Calculated properties

crystal & symmetry & case & method & remark & average defect scattering rate of 2 THz phonons from mass contrast alone [ns⁻¹] & average defect scattering rate of 3 THz phonons from mass contrast alone [ns⁻¹] & average defect scattering rate of 4 THz phonons from mass contrast alone [ns⁻¹] & average defect scattering rate of 6 THz phonons from mass contrast alone [ns⁻¹] & average defect scattering rate of 8 THz phonons from mass contrast alone [ns⁻¹] & average defect scattering rate of 12 THz phonons from mass contrast alone [ns⁻¹] \\
\hline
3C-silicon carbide & #216 & cobalt replacing carbon, charge +2, 1 unpaired electron, Co relaxed off the site, like an interstitial beside a vacancy, no free-carrier scattering, 1e20 defects/cm³ & HSE06 (partly with r2SCAN force constants) + T-matrix and Boltzmann transport & the same calculation in r2SCAN missed its lab check on dopants that give free carriers; leaves out scattering by the defect's spin or reorientation; from a small supercell, whose images affect the defect strongly; rough, as a distortion around the defect is nearly unstable & 0.20 & 1.3 & 5.5 & 77 & 120 & 48 \\